DFT results

r2SCAN+rVV10 predicts that GeFBr (C2/m) has a hole effective mass (harmonic mean over directions) of 0.875 m0.
DFT-PBEsol predicts that CaNaAuGeS4 (C2) has a hole effective mass (harmonic mean over directions) of 0.891 m0.
rVV10 predicts that C6H2B2Cl2Se4 (P-1) (at 2 GPa) (remark: doubtful) has a hole effective mass (harmonic mean over directions) of 1.738 m0.
DFT (LDA) predicts that Pb2HgS2I2 (C2/m) has a hole effective mass (harmonic mean over directions) of 0.947 m0, a Hill-averaged shear modulus GH of 12.33 GPa, a polycrystalline Young's modulus (Hill) of 32.87 GPa, a ν_VRH of 0.333 and a longitudinal sound speed in the polycrystalline material of 2.592 km/s.
r2SCAN+D3(BJ) gives C7H5IO2 (P21) a hole effective mass (harmonic mean over directions) of 1.926 m0.
DFT-PBEsol gives CsB3S5 (P1) (+1.5% uniaxial strain along [100]) a hole effective mass (harmonic mean over directions) of 1.856 m0, an energy relative to the unstrained structure of 0.808 meV per atom and a stress along the uniaxial loading direction (positive for tension) of 0.778 GPa.
DFT (LDA) gives BaSn2Te3 (P-3m1) (P3m1 order with 33% unlike pairs) a hole effective mass (harmonic mean over directions) of 0.219 m0.
PBEsol+D3(BJ) gives C4H12CuN2O4 (P21/c) (remark: doubtful) a hole effective mass (harmonic mean over directions) of 5.205 m0.
DFT-PBEsol predicts that Cu2C2N2SeS (P3m1) has a hole effective mass (harmonic mean over directions) of 0.620 m0 and a 50th-percentile optical transition energy of 4.952 eV.
DFT-PBEsol gives KBiHfTiO6 (F-43m) (remark: doubtful) a hole effective mass (harmonic mean over directions) of 1.496 m0.
DFT-r2SCAN predicts that BaAl2Hf2O8 (P-3) (on the lattice of BaAl2Ti2O8) has a hole effective mass (harmonic mean over directions) of 4.076 m0, a Hill-averaged shear modulus GH of 19.35 GPa, a polycrystalline Young's modulus (Hill) of 54.75 GPa, an elastic stiffness coefficient c11 of 142.1 GPa and an elastic stiffness coefficient c12 of 96.32 GPa.
rev-vdW-DF2 gives In4Ga2Se5S (P3m1) (at 2 GPa) (remark: doubtful: the gap is so narrow that the bands may be inverted) a hole effective mass (harmonic mean over directions) of 0.092 m0.
DFT (LDA) gives C16H20Te2 (P-1) a hole effective mass (harmonic mean over directions) of 3.217 m0.
r2SCAN+D3(BJ) gives C2N2S2Se (Pnma) (+2.4% biaxial strain in the (001) plane) a hole effective mass (harmonic mean over directions) of 2.441 m0, an energy relative to the unstrained structure of 1.186 meV per atom and an average in-plane stress (σxx + σyy)/2 (tensile > 0) of 0.414 GPa.
DFT-r2SCAN gives ordered MoTe1.75Se0.25 (Cm) (-3.6% biaxial strain in the (100) plane, other dimensions held) (remark: doubtful) a hole effective mass (harmonic mean over directions) of 0.809 m0.
DFT-PBEsol gives ordered In0.25Al0.75P (Amm2) (on the lattice of GaAl3P4) a hole effective mass (harmonic mean over directions) of 0.308 m0.
DFT-PBEsol predicts that SiC2N4 (Pn-3m) (+3% biaxial strain in the (001) plane) (remark: doubtful) has a hole effective mass (harmonic mean over directions) of 0.883 m0.
DFT-r2SCAN predicts that CdPb4Se5 (I4/mmm) has a hole effective mass (harmonic mean over directions) of 0.244 m0.
r2SCAN+rVV10 predicts that C8H12S4 (P-1) (at 1 GPa) has a hole effective mass (harmonic mean over directions) of 1.988 m0.
DFT-PBEsol gives MgScAlHfO6 (R3) (on the lattice of MgAlGaHfO6) (remark: doubtful) a hole effective mass (harmonic mean over directions) of 1.183 m0.
DFT-HSE06 predicts that K2NaLaF6 (I4/m) (+0.75% biaxial strain in the (001) plane) (remark: doubtful) has a hole effective mass (harmonic mean over directions) of 4.471 m0.
TASK gives BaSbH (P1) (+3% biaxial strain in the (010) plane) a hole effective mass (harmonic mean over directions) of 0.637 m0.
GLLB-SC predicts that C8H6IN (P-1) has a hole effective mass (harmonic mean over directions) of 2.068 m0.
rVV10 gives C18H4F4N4Se4 (P-1) (on the lattice of C18H4F4N4S4) a hole effective mass (harmonic mean over directions) of 1.891 m0.
DFT-PBEsol predicts that CaZn2O3 (Immm) (on the lattice of SrZn2O3) has a hole effective mass (harmonic mean over directions) of 1.116 m0, a Hill-averaged shear modulus GH of 36.90 GPa, a polycrystalline Young's modulus (Hill) of 98.77 GPa, a ν_VRH of 0.338 and a longitudinal sound speed in the polycrystalline material of 5.511 km/s.
OFR2 predicts that CaTe2O5 (C2/c) has a hole effective mass (harmonic mean over directions) of 2.135 m0.
DFT-r2SCAN predicts that SnCdSe2 (P3m1) has a hole effective mass (harmonic mean over directions) of 0.842 m0.
GFN1-xTB (tight binding) predicts that BN (P-6m2) (+3% uniaxial strain along [1-100]) (remark: doubtful) has a hole effective mass (harmonic mean over directions) of 1.879 m0.
rev-vdW-DF2 gives SiH8 (I-4m2) (at 1 GPa) a hole effective mass (harmonic mean over directions) of 2.297 m0.
BLYP gives zinc-blende MgTe a hole effective mass (harmonic mean over directions) of 0.431 m0.
DFT-PBEsol gives Mg2AuInS4 (I-42m) a hole effective mass (harmonic mean over directions) of 0.440 m0.
DFT (LDA) gives K3AuS2 (R32) a hole effective mass (harmonic mean over directions) of 2.052 m0.